## diamond cubic Si, Va_Si-B_Si associate, charge -1, spin 1, about C3v symmetry, nucleus: Si with 4 Si at 2.36 to 2.37 Å, 3.99 Å from the atom with the most spin, mean of 6 alike
HSE06 results
net spin on the atom (in its Voronoi cell): 0.032 electrons
net s spin on the atom (in its PAW sphere): 0.003 electrons
net p spin on the atom (in its PAW sphere): 0.011 electrons
net d spin on the atom (in its PAW sphere): 0.001 electrons

## β-Si3N4, Au_i, charge 0, spin 1/2, about C3h symmetry, nucleus: Si with 4 N at 1.72 to 1.75 Å, 3.09 Å from the atom with the most spin, mean of 6 alike
PBEsol on HSE06 geometries results
net spin on the atom (in its Voronoi cell): 0.003 electrons

## 4H-SiC (P63mc, #186), B_Si-B_C associate, 4H polytype, charge -1, spin 1/2, on the hexagonal site of Si and the quasi-cubic site of C, about Cs symmetry, nucleus: C with 4 Si at 1.88 to 1.91 Å, 3.14 Å from the atom with the most spin, mean of 2 alike
r²SCAN on HSE06 geometries results
net spin on the atom (in its Voronoi cell): 0.035 electrons

## α-quartz SiO2 (P3221, #154), Cr_Si, charge -1, spin 3/2, about C2 symmetry, nucleus: Cr with 4 O at 1.83 to 1.85 Å, part of the defect and with the most spin
HSE06 results
net spin on the atom (in its Voronoi cell): 2.753 electrons
net s spin on the atom (in its PAW sphere): 0.025 electrons
net p spin on the atom (in its PAW sphere): 0.027 electrons
net d spin on the atom (in its PAW sphere): 2.710 electrons

## monoclinic HfO2, F_O, charge 0, spin 1/2, on the O site with 3 Hf at a mean 2.08 Å, about C1 symmetry, nucleus: Hf with 7 O at 2.06 to 2.28 Å, 3.27 Å from the atom with the most spin
r²SCAN on HSE06 geometries results
net spin on the atom (in its Voronoi cell): 0.082 electrons